crystal, symmetry, case, theory, remark, ionization potential (IP) [eV]
C2GaV, P63mc, "(11-20)-oriented surface, t_film = 4.9 Å", PBEsol, -, 4.54
cubic Ag2O, Pn-3m, "(111) surface, 10.9 Å film", PBE+D3(BJ), -, 4.95
CdHgZnTe3, Imm2, "(010) surface, 6.7 Å film", PBEsol, -, 5.05
BInP2, P3m1, "(11-20)-oriented surface, t_film = 3.7 Å", PBE+D3(BJ), -, 5.27
GeN2Zn, R3m, "(11-20)-oriented surface, t_film = 6.4 Å", r2SCAN, -, 5.71
Pb3Se2Sn2Te3, Imm2, "(010)-oriented surface, t_film = 9.4 Å", PBEsol, -, 4.23
GaP, -, "(11-20) slab, about 8 Å thick, with antimony in place of the outermost phosphorus", PBEsol, -, 5.01
Cd3HgTe4, Cm, "(010)-oriented surface, t_film = 4.6 Å", PBEsol, -, 5.45
SrPbZrTiO6, I-4, "(100) surface, 5.7 Å film", PBE, -, 4.96
SnGeSiN4, P21/m, "(010) surface, 6.3 Å film", HSE03, -, 6.50
N2SiZn, R-3m, "(11-20)-oriented surface, t_film = 7.1 Å", RPBE, -, 4.14
Al2As3In, I-4m2, "(100)-oriented surface, t_film = 4.1 Å", SCAN, -, 5.50
Mo2S3Se, C2/m, "sheet, 3 layers", r2SCAN, doubtful, 5.18
GeCrTe3, R-3, "sheet, 1 layer", PBEsol, -, 4.84
Si3H, -, "sheet, with Br for the outermost H", HSE06, -, 5.80
In3ScTe4, -, "(100) slab, about 8 Å thick, with selenium in place of the outermost tellurium", LDA, -, 5.71
CaF2HfO2, R3m, "(11-20)-oriented surface, t_film = 3.7 Å", PBE, -, 6.14
zincblende GeSi, -, "(110)-oriented surface, 7.9-Å-thick slab passivated with hydrogen", r2SCAN, -, 4.74
InTeI, P21/c, "sheet, 2 layers", PBE+D3(BJ), -, 5.99
HfS2, P63mc, "two-dimensional structure, 2-layer", PBE, -, 6.46
Hf2N2O, C2/c, "(001) surface, 7.2 Å film", PBE0@PBE, -, 8.14
SiSn, Ama2, "(100)-oriented surface, 4.2-Å-thick slab passivated with hydrogen", WC, -, 4.93
As2BGa2Sb, P3m1, "(11-20)-oriented surface, t_film = 3.9 Å", r2SCAN, -, 5.36
Cd3SeTe2, Imm2, "(010)-oriented surface, t_film = 6.7 Å", PBEsol, -, 5.41